Computed values

## Sc4P (Pbcm)
DFT (r2SCAN) results
computed band gap: 0.00 eV